Calculated properties

GGA-PBEsol predicts that hexagonal Cd1 Te1 in #181 has a lowest ω<sub>opt</sub>(Γ) (< 0 if imaginary) of 16.88 cm-1.
GGA-PBEsol predicts that anti-K2NiF4-type Ca<sub>4</sub>As<sub>2</sub>O (uniaxially strained by -1% along [001]) has a lowest ω<sub>opt</sub>(Γ) (< 0 if imaginary) of 104.4 cm-1.
DFT-LDA gives tetragonal Hf1 O4 Zr1 in #115 (+1.5% equibiaxial strain in (001)) a lowest ω<sub>opt</sub>(Γ) (< 0 if imaginary) of 87.25 cm-1.
SevenNet-l3i5 (machine-learned potential) gives tetragonal B1 C2 Li2 in #139 a lowest ω<sub>opt</sub>(Γ) (< 0 if imaginary) of 178.2 cm-1.
GGA-PBE gives hexagonal As1 Ba2 Cl2 Cs1 in #187 a lowest ω<sub>opt</sub>(Γ) (< 0 if imaginary) of 24.82 cm-1.
r2SCAN meta-GGA predicts that tetragonal Al2 Co1 Ru1 in #123 (-0.8% equibiaxial strain in (001)) has a lowest ω<sub>opt</sub>(Γ) (< 0 if imaginary) of 190.6 cm-1.
GGA-PBEsol predicts that a 2D slab of Hf1 I1 N1 (both in-plane lattice constants changed by +2%) has a lowest ω<sub>opt</sub>(Γ) (< 0 if imaginary) of 61.97 cm-1.
GGA-PBEsol gives BaPb3Al2Nb2O12 in I4mm a lowest ω<sub>opt</sub>(Γ) (< 0 if imaginary) of -68.11 cm-1.
SevenNet-l3i5+D3(BJ) (machine-learned potential) gives cubic Cl6 K1 Nb1 in #216 a lowest ω<sub>opt</sub>(Γ) (< 0 if imaginary) of -27.49 cm-1.
GGA-PBE predicts that cubic perovskite YAlO<sub>3</sub> has a lowest ω<sub>opt</sub>(Γ) (< 0 if imaginary) of -93.38 cm-1.
MACE-MPA-0 (machine-learned potential) gives tetragonal Cs1 P2 Ti2 in #139 a lowest ω<sub>opt</sub>(Γ) (< 0 if imaginary) of 67.13 cm-1.
GGA-PBE gives hcp Cu (-2.4% equibiaxial strain in (11-20)) a lowest ω<sub>opt</sub>(Γ) (< 0 if imaginary) of 114.6 cm-1.
GGA-PBE gives a 2D slab of S2 V1 (both in-plane lattice constants changed by +2%) a lowest ω<sub>opt</sub>(Γ) (< 0 if imaginary) of 187.7 cm-1.
CHGNet 0.3.0+D3(BJ) (machine-learned potential) predicts that rhombohedral In1 Te1 in #160 (using the InSe cell parameters) has a lowest ω<sub>opt</sub>(Γ) (< 0 if imaginary) of -31.23 cm-1.
GFN1-xTB (tight binding) gives rhombohedral Ge1 Si9 in #160 a lowest ω<sub>opt</sub>(Γ) (< 0 if imaginary) of 60.68 cm-1.
rev-vdW-DF2 gives WSeTe in P-3m1 (-1% biaxial strain in the (0001) plane) a lowest ω<sub>opt</sub>(Γ) (< 0 if imaginary) of 22.80 cm-1.